Simulation summary

[hybrid DFT (HSE06)] β-tellurium trioxide: HSE06 conduction-band complexity factor = 1, HSE06 conduction-band effective mass in the light-mass direction = 0.43 m_0, largest principal electron effective mass (HSE06) = 0.57 m_0, assured Fermi surface complexity factor for electrons from HSE06 = 1, assured electron density-of-states effective mass (HSE06) = 0.50 m_0, smallest vertical energy difference, up to 5 eV, between the electron band and the next band near the conduction band edge in HSE06 = 4.76 eV
[hybrid DFT (HSE06)] tetragonal HgCdS2 in I-42d, No. 122: HSE06 conduction-band complexity factor = 0.9, HSE06 conduction-band effective mass in the light-mass direction = 0.13 m_0, largest principal electron effective mass (HSE06) = 0.13 m_0, assured Fermi surface complexity factor for electrons from HSE06 = 0.9, assured electron density-of-states effective mass (HSE06) = 0.12 m_0, smallest vertical energy difference, up to 5 eV, between the electron band and the next band near the conduction band edge in HSE06 = 3.04 eV
[hybrid DFT (HSE06)] monoclinic PbHg3CdZn4Sn3O16 in P2, No. 3: HSE06 conduction-band complexity factor = 1, HSE06 conduction-band effective mass in the light-mass direction = 0.20 m_0, largest principal electron effective mass (HSE06) = 0.23 m_0, minimum vertical separation between the two lowest conduction bands near the CBM (HSE06) = 2.55 eV, assured Fermi surface complexity factor for electrons from HSE06 = 1, assured electron density-of-states effective mass (HSE06) = 0.21 m_0